- gas-phase dissociation Y(NH2)(OiPr)2 → Y(OiPr)2 + NH2: ωB97M-V//ωB97X-D3(BJ) (remark: not checked against measurements) BDE at 0 K 4.10 eV
- gas-phase dissociation YCl3(OMe2) → YCl3 + Me2O: CCSD(T)//ωB97X-D3(BJ) (remark: not checked against measurements) BDE at 0 K 1.50 eV
- gas-phase dissociation RhCp(CO)(NCMe) → RhCp(NCMe) + CO, NCMe: acetonitrile: ωB97M-V//ωB97X-D3(BJ) (remark: not checked against measurements) BDE at 0 K 1.63 eV
- gas-phase dissociation BMe2(tBu) → BMe(tBu) + CH3: PBE0-D3(BJ)//ωB97X-D3(BJ) (remark: not checked against measurements) BDE at 0 K 4.27 eV